Computed values

Be4Si2CN4 (space group I-4m2) by r2SCAN+rVV10 => net magnetic moment 0.00 μB per atom